We ran r²SCAN+SOC on Ir3Ge (I4/mcm) and found that its volume is 14.3 Å³/atom.
We ran GGA-PBEsol on KBaSeBr (P4/mmm) and found that its volume is 34.9 Å³/atom.
When CaPr2S3 (P-3m1) is calculated with HSE03, the calculated band gap is 0.00 eV.
When MgZnCd5Te7 (Cm) is calculated with HSE06 hybrid DFT, the calculated band gap is 1.76 eV.